bare Cu(111), bis(N,N'-diisopropylacetamidinato)cobalt adsorbed, 1.48 nm² cell
functional: r2SCAN+rVV10
remark: a lower, reacted state exists; the adsorbed molecule has a nearly broken bond
shortest distance from the molecule's N to the surface's Cu: 2.09 Å
shortest distance from the molecule's Co to the surface's Cu: 2.50 Å
largest Co-N bond stretch on adsorption: 26 %
Q$_{Bader}$(adsorbate): -0.23 e